First-principles data

ordered W0.5Mo0.5Se1.5Te0.5 (P3m1, no. 156)
functional: PBE
remark: doubtful: it includes the strain energy of another functional's geometry
formation energy from the elements: -0.45 eV per atom

Sr2TiSnO6 (P4/mmm, no. 123)
functional: PBE
remark: doubtful: it includes the strain energy of another functional's geometry
formation energy from the elements: -2.58 eV per atom

Na2BaV4O12 (P4/mmm, no. 123)
functional: PBE+U
formation energy from the elements: -2.44 eV per atom

HfTiCu2Ge2 (Cmcm)
functional: r²SCAN
remark: doubtful: it includes the strain energy of another functional's geometry
formation energy from the elements: -0.49 eV per atom